We ran PBEsol+DMFT on Nb3Ta2TiN6 (P3m1) and found that its maximum long-time d-shell magnetic moment in the paramagnetic phase is 0.225 μ_B, its largest unscreened (instantaneous) d-shell local moment is 1.571 μ_B and its m*/m_band is 1.207.

We ran PBEsol+DMFT on Ru6MoW (P-6m2) and found that its maximum long-time d-shell magnetic moment in the paramagnetic phase is 0.123 μ_B, its largest unscreened (instantaneous) d-shell local moment is 1.776 μ_B and its m*/m_band is 1.160.

When CoPdCu2N (P4/mmm) (-4.5% biaxial strain in the (001) plane, other dimensions held) is calculated with PBEsol+DMFT (remark: doubtful: differences from other cells or methods may come from unequal k-meshes, smearings or other settings), the maximum long-time d-shell magnetic moment in the paramagnetic phase is 1.315 μ_B and the largest unscreened (instantaneous) d-shell local moment is 1.667 μ_B.

We ran PBEsol+DMFT on Ru2ZrGe (P4/mmm) and found that its maximum long-time d-shell magnetic moment in the paramagnetic phase is 0.067 μ_B, its largest unscreened (instantaneous) d-shell local moment is 1.457 μ_B and its m*/m_band is 1.128.

We ran PBEsol+DMFT on Au2RhRu (I-4m2) and found that its maximum long-time d-shell magnetic moment in the paramagnetic phase is 0.646 μ_B, its largest unscreened (instantaneous) d-shell local moment is 1.704 μ_B and its m*/m_band is 1.427.

When NiCo3Rh2Ti2 (Fmmm) is calculated with PBEsol+DMFT, the maximum long-time d-shell magnetic moment in the paramagnetic phase is 0.450 μ_B, the largest unscreened (instantaneous) d-shell local moment is 1.590 μ_B and the m*/m_band is 1.599.

We ran PBEsol+DMFT on NiIrWSi3 (Pmm2) and found that its maximum long-time d-shell magnetic moment in the paramagnetic phase is 0.039 μ_B, its largest unscreened (instantaneous) d-shell local moment is 1.030 μ_B and its m*/m_band is 1.039.

We ran PBEsol+DMFT on CoW2 (Fmmm) and found that its maximum long-time d-shell magnetic moment in the paramagnetic phase is 0.178 μ_B, its largest unscreened (instantaneous) d-shell local moment is 1.458 μ_B and its m*/m_band is 1.254.

When Ni2Lu3O6 (I4/mmm) (same cell size and shape as La3Ni2O6) is calculated with PBEsol+DMFT, the maximum long-time d-shell magnetic moment in the paramagnetic phase is 0.495 μ_B, the largest unscreened (instantaneous) d-shell local moment is 1.096 μ_B and the m*/m_band is 2.642.

When In2CuAgNi2 (P3m1) is calculated with PBEsol+DMFT, the maximum long-time d-shell magnetic moment in the paramagnetic phase is 0.084 μ_B, the largest unscreened (instantaneous) d-shell local moment is 0.953 μ_B and the m*/m_band is 1.296.

When WNb (Fd-3m) is calculated with PBEsol+DMFT, the maximum long-time d-shell magnetic moment in the paramagnetic phase is 0.084 μ_B, the largest unscreened (instantaneous) d-shell local moment is 1.710 μ_B and the m*/m_band is 1.051.

We ran PBEsol+DMFT on AuVTi2 (P4_2/mmc) and found that its maximum long-time d-shell magnetic moment in the paramagnetic phase is 0.542 μ_B, its largest unscreened (instantaneous) d-shell local moment is 2.060 μ_B and its m*/m_band is 1.428.

When YNiGa2 (R-3m) is calculated with PBEsol+DMFT, the maximum long-time d-shell magnetic moment in the paramagnetic phase is 0.057 μ_B, the largest unscreened (instantaneous) d-shell local moment is 0.997 μ_B and the m*/m_band is 1.128.

We ran PBEsol+DMFT on Ni7Mn (Fm-3m) and found that its maximum long-time d-shell magnetic moment in the paramagnetic phase is 3.582 μ_B and its largest unscreened (instantaneous) d-shell local moment is 3.731 μ_B.

When MoMn3 (Immm) (-2.4% biaxial strain in (001), no Poisson relaxation) is calculated with PBEsol+DMFT, the maximum long-time d-shell magnetic moment in the paramagnetic phase is 1.186 μ_B, the largest unscreened (instantaneous) d-shell local moment is 2.268 μ_B and the m*/m_band is 2.248.

We ran PBEsol+DMFT on NiSbAs (P2_1/c) and found that its maximum long-time d-shell magnetic moment in the paramagnetic phase is 0.054 μ_B, its largest unscreened (instantaneous) d-shell local moment is 1.003 μ_B and its m*/m_band is 1.102.